Calculated properties

| Crystal | Symmetry | Functional | E<sub>mix</sub> (ref. MoAs<sub>2</sub> and MoP<sub>2</sub>, both P-6m2) [meV atom⁻¹] |
|---|---|---|---|
| MoAsP | Pmn2<sub>1</sub> | TM | 10.52 |